1. diamond cubic Si in Fd-3m, Au on Si's site next to In on Si's site, charge -1, spin 1/2, about Cs symmetry, nucleus: Au with 3 Si at 2.35 to 2.39 Å and 1 In at 2.74 Å, part of the defect, 2.38 Å from the atom with the most spin: DD-PBE0 on HSE06 geometries (remark: transition-metal guests' couplings missed their lab check; the orbital term is left out, and may be large) ¹⁹⁷Au Fermi contact term a_iso -26.8 MHz, ¹⁹⁷Au hyperfine anisotropy parameter (A∥ − a_iso)/2 17.3 MHz